## InPS3 (space group Immm)
DFT-r2SCAN results
onset of strong absorption (10 per μm): 2.893 eV
reflectance at 589 nm: 25.64 %
refractive index at 589 nm: 3.048
extinction coefficient at 589 nm: 0.091
refractive index at 193 nm: 1.753
extinction coefficient at 193 nm: 1.649

## Sc-Au-Hg compound Sc₃Au₂Hg (space group P4/mmm, tetragonal)
PET-OMat-S (machine-learned potential) results
shear modulus (Hill average): 34.06 GPa
Young's modulus (Hill average): 90.69 GPa
elastic constant C11: 123.2 GPa
elastic constant C12: 75.04 GPa
elastic constant C13: 73.68 GPa
elastic constant C33: 116.7 GPa